Calculated properties

VW₂N₃ in P-62c, No. 190 by r²SCAN => formation energy -0.7 eV per atom
GaAsTe2 in R-3m by PET-OMat-S (machine-learned potential) => mean atomic volume 26 A^3/atom
HfAuLi2 in F-43m, on the lattice of HfAuZn2 by LDA => lowest Γ-point phonon frequency excluding acoustic modes (imaginary reported as negative) 127.5 cm^-1
Ga₆As₅Sb in P-4m2, No. 115 by GGA-PBEsol (remark: doubtful: the gap is so narrow that the bands may be crossed or inverted) => calculated lowest direct band-gap energy E_dir 0.135 eV
Zr₂Cu₃Ga in R-3m, No. 166 by HSE => magnetic moment 0.5 μB/atom
AlAsGeSe in P3m1, No. 156 by PBEsol+D3(BJ) (remark: without LO-TO splitting) => highest-frequency Γ mode without LO–TO splitting 418 cm^-1
Sc₄Pd₃PtBi₄ in P-43m, No. 215, using the Gd₄Pd₃PtBi₄ cell parameters by r²SCAN (remark: without LO-TO splitting) => highest-frequency Γ mode without LO–TO splitting 177 cm^-1
RhScBr₆ in C2, No. 5 by N12 => average ε∞ 4.833, mean long-wavelength refractive index 2.198